First-principles data

single Co adatom on the Cu(111) surface alloy with 25 at.% Ni in the outermost layer
functional: r2SCAN+rVV10
remark: the added element's arrangement is assumed
nearest Cu neighbor distance in the transition-state geometry of the most favorable hop: 2.33 Å
vertical distance above the clean surface's outermost atom at the saddle of the minimum-barrier hop: 1.81 Å
Bader charge at the saddle point for the most favorable hop: 0.23 e
absolute Hirshfeld spin moment of the adatom at the saddle point of the easiest hop: 2.16 μ_B